First-principles data

We ran r²SCAN on the (310) surface of KTaO3 [Pm-3m] and found that its surface energy is 1.11 J/m^2.

When BaCrReO6(0001) surface [P312] is calculated with r2SCAN+U, the H adsorption energy at an anion site is -0.66 eV.

We ran r2SCAN+rVV10 on HoSbTe3(11-20) surface [R3m] and found that its surface energy is 0.64 J/m^2.

We ran band alignment in G0W0 (on r2SCAN's bands) on Cs2PbO2(011) surface [P-1] and found that its E_vac − E_VBM at the G0W0 level is 4.09 eV and its one-shot GW electron affinity at the most stable facet is 0.70 eV.

We ran r2SCAN+rVV10 on Mg2HgSe3 [I-4m2] and found that its heat of formation is -1.03 eV per atom.

We ran r2SCAN+rVV10 on BiInTe2 [R-3m] and found that its fully quasi-harmonic mean linear thermal expansivity at T = 300 K computed with r2SCAN is 25.1 ×10⁻⁶ K⁻¹ and its fraction of the positive contribution to thermal expansion canceled by modes with negative Grüneisen parameters at 300 K (r2SCAN) is 0.00 %.

When In3AlO6 [Ia-3] is calculated with r²SCAN, the density is 6.51 g cm⁻³, the decomposition energy (negative if stable) is 69 meV/atom and the cohesive energy (E_coh) is 4.93 eV per atom.

We ran r2SCAN+U on CrTi2O6 [P-1] (remark: the magnetic order is undecided) and found that its net spin moment is 0.22 μB/atom.

When Mg2Nb2O7 [C2/m] is calculated with derived from HSE06, and from the study of self-trapping (r2SCAN, with the carrier's self-interaction removed), with any spin-orbit correction, the calculated electron polaron level relative to the valence band maximum, with any spin-orbit correction to Eg is 2.98 eV.

We ran r²SCAN on the (105) surface of TbNi2Si2 [I4/mmm] (no spin) and found that its surface energy is 1.77 J/m^2.

When NbSeF9 [R3] is calculated with r2SCAN+rVV10, the shear modulus G is 8 GPa and the Young's modulus is 21 GPa.

We ran r2SCAN+rVV10 on La2MgAl7(110) surface [P-4m2] and found that its surface energy is 1.06 J/m^2.

When magnesium orthotellurate (Mg3TeO6) [R3] (ion: Cu, by: interstitial, directions: 1) is calculated with a search for hops corrected in HSE06 (with a learned potential, which alone relaxed some or all structures), the HSE06 diffusion barrier for interstitial copper along the most favourable path is 0.948 eV.

When Na2PtSe2(010) surface [Cmc21] is calculated with r2SCAN+rVV10, the surface energy is 0.63 J/m^2.

When Mg31PtC48 [Cm] is calculated with r²SCAN, the density is 2.91 g cm⁻³, the decomposition energy (negative if stable) is 171 meV/atom and the cohesive energy (E_coh) is 5.16 eV per atom.

We ran r²SCAN on the (120) surface of PtS [P42/m] (remark: may be polar) and found that its surface energy is 1.17 J/m^2.

When YNi4Zn8(100) surface [I4/mmm] (spin polarization neglected) is calculated with r²SCAN, the surface energy is 1.38 J/m^2.

We ran r²SCAN on Ba3SnO5(301) surface [I4/mcm] (remark: may be polar) and found that its surface energy is 0.67 J/m^2.

We ran PBEsol on BaPd3Cu2 [P6/mmm] and found that its bulk elastic modulus is 113 GPa.

When D019 La3Al is calculated with r²SCAN, the average energy of a set of vacancies is 0.95 eV.

When Fe5Ni4(109) surface [I4/mmm] is calculated with r²SCAN, the surface energy is 2.33 J/m^2.

We ran r²SCAN on ScTi2N3 [Immm] and found that its cell volume per atom is 10.0 Å³ per atom.

We ran r2SCAN+rVV10 on K2CuSb(110) surface [Cmcm] and found that its surface energy is 0.40 J/m^2.

When the (310) surface of SrCa3O4 [Pm-3m] is calculated with r²SCAN, the surface energy is 0.97 J/m^2.

When V5Ga2C3 [R-3m] is calculated with r²SCAN, the bulk elastic modulus is 204 GPa.

We ran r2SCAN+rVV10 on Zn3BeTe4(210) surface [P-43m] and found that its surface energy is 0.58 J/m^2.

We ran r2SCAN+rVV10 on ZnIn2SnP4(121) surface [I-4] and found that its surface energy is 0.94 J/m^2.

When V2Ga5(401) surface [P4/mbm] is calculated with r²SCAN, the work function is 4.58 eV.

We ran r²SCAN on Ruddlesden-Popper strontium orthotitanate and found that its density is 5.01 g cm⁻³, its decomposition energy (negative if stable) is -11 meV/atom and its cohesive energy (E_coh) is 6.15 eV per atom. In the lab, it shows a density of 4.7 g/cm³.

When C11b Zr2Cu is calculated with r²SCAN, the shear modulus G is 48 GPa and the Young's modulus is 127 GPa.

When the (105) surface of La3Ga4Ge4 [Immm] is calculated with r2SCAN+rVV10, the surface energy is 0.73 J/m^2.

We ran HSE06 on Cu3VTe2Se2 [Cmm2] and found that its calculated direct band gap is 1.54 eV and its calculated Eg^SOC is 1.14 eV.